Simulation summary

USb2O6 in C2/m | HSE06+D3(BJ) | hole mass (harmonic mean over directions): 0.757 m_e
Hf2OsIn3 in P63/mmc | r²SCAN | energy of formation: -0.05 eV/atom